Compound & Case & Method & Remark & Isotropic ¹¹⁹Sn hyperfine coupling a [MHz] & Axial ¹¹⁹Sn hyperfine coupling b (A∥ = a + 2b) [MHz] \\
\hline
rutile tin dioxide & V$_\text{O}$-Zn$_\text{Sn}$, charge +1, spin 1/2, about Cs symmetry, nucleus: Sn with 6 O at 2.04 to 2.08 Å, 4.77 Å from the atom with the most spin, mean of 2 alike & DD-PBE0 on HSE06 geometries & the isotropic part lacks core polarization & 12.8 & -1.19 \\